First-principles data

amorphous Al2O3 with 7.2 OH/nm², reaction [C5H7O2]* + Mo(cht)(CO)3 → [C5H7O2]Mo(cht)(CO)2* + CO (Mo(cht)(CO)3 = tricarbonyl(cycloheptatriene)molybdenum) at a full inhibitor layer of acetylacetone (enol) (bound by Hacac + OH* → C5H7O2* + H2O; 3.6 per nm²), less one molecule per cell,, A = 1.11 nm², P = 10 Pa
functional: transition-state theory on optB88-vdW//r²SCAN+rVV10
remark: not checked against measurements; a lower path may exist; from a constrained structure, not a true saddle; one patch of a glass that a learned potential made; the slab has a lower form; the top may be a constrained point on the way into the layer; with estimated vibrations
decadic logarithm of the rate coefficient in s⁻¹ for reaction out of the adsorbed state at 250 °C: -14.4

amorphous oxide with a metal composition of In:Ga:Zn = 2:1:2, Zn atom (with a share of the trapped electrons; neighbours O at 2.01 and 2.02 Å; nearest metal In at 2.87 Å; 1.52 Å from the defect) at an O vacancy (charge 0; the missing O was bonded to 2 In, 1 Ga and 1 Zn; nearest metals Zn at 1.5 Å, In at 1.9 Å, Ga at 2.5 Å, In at 2.6 Å and Zn at 3.1 Å)
functional: r²SCAN
remark: not checked against measurements; a learned potential made the glass; with the core hole its sign may differ
initial-state chemical shift of the Zn 1s binding energy from its mean in the defect-free film: 1.12 eV
initial-state Zn 1s core-level binding energy shift relative to the same atom in the defect-free structure: 0.71 eV